DFT results

RhCo (R-3m) by DFT (PBEsol) (remark: doubtful: it includes the strain energy of another functional's geometry) → ΔE<sub>f</sub> 0.11 eV/atom
CsCl-type iron monoaluminide, +2% biaxial strain in the (110) plane, other dimensions held by MACE-MPA-0 (machine-learned potential) → ΔE vs. the undeformed cell 9.051 meV/atom, mean biaxial stress (tension positive) 5.713 GPa
C<sub>6</sub>Si<sub>5</sub>Sn (C2), at 5 GPa by DFT (r2SCAN) → directional harmonic mean hole mass ⟨1/m<sub>h</sub>*⟩⁻¹ 0.526 m₀
Sc<sub>2</sub>AlN<sub>3</sub> (scandium aluminum nitride) (P-3m1) by DFT (r2SCAN) → Voigt–Reuss–Hill shear modulus 158.9 GPa, Hill Young's modulus E<sub>H</sub> 386.8 GPa, elastic modulus C<sub>11</sub> 457.4 GPa, elastic modulus C<sub>12</sub> 129.3 GPa, elastic modulus C<sub>13</sub> 93.23 GPa